crystal; space group; case; functional; result
triclinic C14H10ClNO2; P-1; -; r²SCAN+rVV10; "magnitude of the Cl quadrupole coupling constant 70.7 MHz; maximum chlorine nuclear quadrupole resonance (NQR) frequency 35.4 MHz"
orthorhombic Pd4SnAs; Pnma; 119Sn Mössbauer spectroscopy; r2SCAN; "isomer shift at Sn nuclei (CaSnO3 or SnO2 standard) 1.59 mm/s; ΔEQ(Sn) -1.10 mm/s; tin electric field gradient (Vzz) 12.9 ×10²¹ V/m²; (Vxx − Vyy)/Vzz at the Sn site 0.41"
Ti12AuSn3; Pmmm; -; r2SCAN; average volume per atom 18 Å³ per atom
tetragonal Ca4SnSb; P4/mmm; -; r2SCAN; "elastic tensor component C11 64.1 GPa; elastic tensor component C12 26.7 GPa; elastic tensor component C13 16.5 GPa; elastic tensor component C33 72.8 GPa; elastic tensor component C44 18.2 GPa; elastic tensor component C66 28.7 GPa"